First-principles data

CuAu2AsTe4 (I-42m)
functional: HSE
density of electronic states g(E) within roughly 0.2 eV on either side of the Fermi level: 0.241 states/eV per atom

Nb3MoAl2C2 (P3m1)
functional: optB88-vdW
density of electronic states g(E) within roughly 0.2 eV on either side of the Fermi level: 0.395 states/eV per atom

AlBNbTi₂ (#123), on the lattice of HfTi2AlB
functional: HSEsol
density of electronic states g(E) within roughly 0.2 eV on either side of the Fermi level: 0.466 states/eV per atom

InNi₄Sc (#65)
functional: r2SCAN+rVV10
density of electronic states g(E) within roughly 0.2 eV on either side of the Fermi level: 0.738 states/eV per atom

MoNiRu₂ (#187)
functional: r²SCAN
density of electronic states g(E) within roughly 0.2 eV on either side of the Fermi level: 1.271 states/eV per atom
Fermi velocity averaged over the Fermi surface: 3.198 10⁵ m/s
direction-averaged Drude plasma frequency: 6.024 eV
in-plane Drude plasma frequency: 6.322 eV
unscreened plasma frequency along c: 5.378 eV
bulk resistivity × MFP, directional mean: 5.822 10⁻¹⁶ Ω m²

Ge₂Ru₃Ta (#123), -1.6% uniaxial strain along [001]
functional: r²SCAN
density of electronic states g(E) within roughly 0.2 eV on either side of the Fermi level: 0.514 states/eV per atom
uniaxial tensile stress (negative in compression): -3.832 GPa

Ti3TaIn2 (P4/mmm), at 7.5 GPa
functional: r²SCAN
density of electronic states g(E) within roughly 0.2 eV on either side of the Fermi level: 0.596 states/eV per atom

Be2Zr (P6/mmm)
functional: DFT-LDA
density of electronic states g(E) within roughly 0.2 eV on either side of the Fermi level: 0.670 states/eV per atom
Fermi velocity averaged over the Fermi surface: 3.836 10⁵ m/s